Calculated properties

revPBE gives Ga5Sb2P2As in Pm (remark: doubtful: it includes the strain energy of another functional's geometry) a mixing enthalpy with respect to R3m Ga5P4As and R3m Ga5Sb4As of 43.19 meV atom⁻¹.